Mo3VNb(001) surface in Cmcm, 4.4 Å slab by BEEF-vdW (remark: doubtful: it includes the strain energy of another functional's geometry) -> surface energy 2.73 J/m^2
PdIrLa2 in P2_1/m by r2SCAN -> electronic density of states near the Fermi level (within about 0.2 eV) 0.540 states/eV per atom
MnMg2I4Br2 in C2/m by rVV10 (remark: doubtful) -> electron effective mass 1.79 m₀
Hf4ZnC2Sb in P-6m2, neutral Hf vacancy (site 1 of 2), 32-atom cell by r2SCAN -> mean outward relaxation of the nearest neighbours around the defect 0.127 Å, largest host-atom relaxation distance 0.222 Å